{"compound": "HgGa4As4S", "space_group": "#160", "method": "r2SCAN with spin-orbit coupling", "Rashba character of the spin texture around the conduction band minimum in r²SCAN [%]": 100, "r²SCAN single-axis weight of the spin polarisation at the bottom of the conduction band [%]": 50, "overall uniaxial spin fraction at the conduction band minimum in r²SCAN [%]": 50, "valence-band-edge valley splitting calculated with r²SCAN [meV]": 0.000}